{"formula": "(150)-oriented HgZn2Be7Te10 surface", "sg": "C2", "xc": "r²SCAN+rVV10", "surface energy [J/m²]": 0.48}
{"formula": "(301)-oriented VO2Cl surface", "sg": "Pnma", "xc": "r²SCAN+rVV10", "surface energy [J/m²]": 0.19}
{"formula": "(22-1)-oriented Ca2Ge3O8 surface", "sg": "C2/m", "xc": "r2SCAN meta-GGA", "surface energy [J/m²]": 0.92}
{"formula": "(11-20)-oriented ordered In0.25Ga0.75N surface", "sg": "P63mc", "xc": "r2SCAN meta-GGA", "surface energy [J/m²]": 1.76}